At the PBEsol+DMFT level, a neutral aluminum vacancy in Ti2CuAl3 in P6_3/mmc, hexagonal (supercell of 36 atoms) shows a largest lasting moment of a d shell in the paramagnet of 0.491 μB and a largest instantaneous moment of a d shell of 1.710 μB.

According to PBEsol+DMFT, IrCo9 in P-6m2, hexagonal has a largest lasting moment of a d shell in the paramagnet of 0.721 μB and a largest instantaneous moment of a d shell of 1.614 μB.